reaction SiH2I2* → SiHI2* + H* on Si-terminated CoSi2(111) precovered with 4.0 (Cp) per nm², A = 1.49 nm²
functional: optB88-vdW//rev-vdW-DF2
remark: the same calculation in rev-vdW-DF2 missed its lab check on clean surfaces' barriers; the layer rearranges into a higher form than its reference, and a lower one may exist
reverse activation barrier from the separately adsorbed products: 0.56 eV

hexagonal tungsten carbide, r2SCAN-relaxed structure
functional: r2SCAN + Boltzmann transport with a constant relaxation time
remark: this method missed its lab check on Hall coefficients for a constant mean free path
ordinary weak-field Hall coefficient at 295 K (negative if electron-like) (field along a): 13.5 ×10⁻¹⁰ m³/C
ordinary weak-field Hall coefficient at 295 K (negative if electron-like) (field along c): 16.4 ×10⁻¹⁰ m³/C
ordinary weak-field Hall coefficient at 295 K (negative if electron-like) (averaged over directions): 14.5 ×10⁻¹⁰ m³/C

gaseous Si2H5(NiPr2), name: (diisopropylamino)disilane
functional: r2SCAN-D4//ωB97X-D3(BJ)
remark: not checked against measurements; the ion is at best metastable
anion vertical detachment energy: 0.53 eV

gas-phase dissociation HfMeCl2 → HfCl2 + CH3
functional: PBE0-D3(BJ)//ωB97X-D3(BJ)
remark: not checked against measurements
bond dissociation energy at 0 K: 3.19 eV